Simulation summary

With ωB97M-V//ωB97X-D3(BJ), we obtain for the gas-phase dissociative electron attachment e⁻ + MoCl2(OH) → MoCl2⁻ + OH (remark: not checked against measurements) a thermochemical threshold E_th(0 K) of 1.90 eV.
With r2SCAN-D4//ωB97X-D3(BJ), we obtain for the gas-phase dissociative ionization e⁻ + SiH2Br → SiHBr⁺ + H + 2 e⁻ (remark: not checked against measurements) a thermochemical threshold E_th(0 K) of 11.49 eV.
Calculations on LuO⁺ formation from gas-phase LuOF (e⁻ + LuOF → LuO⁺ + F + 2e⁻) with CCSD(T)//ωB97X-D3(BJ) (remark: not checked against measurements) yield a thermochemical threshold E_th(0 K) of 12.40 eV.
Calculations on the gas-phase dissociative electron attachment e⁻ + AlH(OEt) → Al(OEt) + H⁻ with ωB97M-V//ωB97X-D3(BJ) (remark: not checked against measurements) yield a thermochemical threshold E_th(0 K) of 0.53 eV.
Calculations on dissociative electron ionisation of isolated SiH3(NH2) (products: SiH3, NH2⁺, 2 e⁻) with B2GP-PLYP-D3(BJ)//ωB97X-D3(BJ) (remark: not checked against measurements) yield a thermochemical threshold E_th(0 K) of 15.39 eV.
Calculations on the gas-phase dissociative ionization e⁻ + GeMe2(OMe) → GeMe2⁺ + OCH3 + 2 e⁻ with r2SCAN-D4//ωB97X-D3(BJ) (remark: not checked against measurements) yield a thermochemical threshold E_th(0 K) of 10.41 eV.
With B2GP-PLYP-D3(BJ)//ωB97X-D3(BJ), we obtain for the gas-phase dissociative ionization e⁻ + GeH3(tBu) → GeH2(tBu) + H⁺ + 2 e⁻ (remark: not checked against measurements) a thermochemical threshold E_th(0 K) of 17.10 eV.
Calculations on the dissociative attachment process e + ZnCl(NSi2H6) → Cl + Zn(NSi2H6)⁻ in the gas phase with ωB97M-V//ωB97X-D3(BJ) (remark: not checked against measurements) yield a thermochemical threshold E_th(0 K) of 2.42 eV.
Calculations on the gas-phase dissociative ionization e⁻ + GaMe(iBu) → Ga(iBu) + CH3⁺ + 2 e⁻ with PBE0-D3(BJ)//ωB97X-D3(BJ) (remark: not checked against measurements) yield a thermochemical threshold E_th(0 K) of 11.53 eV.
Calculations on the gas-phase dissociative electron attachment e⁻ + MgCl(NMe2) → MgCl + NMe2⁻ with ωB97M-V//ωB97X-D3(BJ) (remark: not checked against measurements) yield a thermochemical threshold E_th(0 K) of 2.41 eV.
With PBE0-D3(BJ)//ωB97X-D3(BJ), we obtain for the gas-phase dissociative electron attachment e⁻ + TiF3(NMe2) → TiF2(NMe2)⁻ + F (remark: not checked against measurements; a ground state's spin is unsure) a thermochemical threshold E_th(0 K) of 5.19 eV.
With r2SCAN-D4//ωB97X-D3(BJ), we obtain for the gas-phase dissociative electron attachment e⁻ + TaEtCl3 → TaEtCl2⁻ + Cl (remark: not checked against measurements; a ground state's spin is unsure) a thermochemical threshold E_th(0 K) of 3.77 eV.